monoclinic HfO<sub>2</sub> in P2<sub>1</sub>/c, monoclinic, Os replacing Hf (Os<sub>Hf</sub>), net spin 2 μB at charge 0 and 1 μB at charge -1 by DD-r²SCAN + one-dimensional multiphonon theory with HSE06 coupling (remark: the carrier changes its orbital on the way; such values missed their lab check badly, and real capture can be far faster) => direct multiphonon capture cross-section at 300 K (electron capture at charge 0) 3e-22 cm²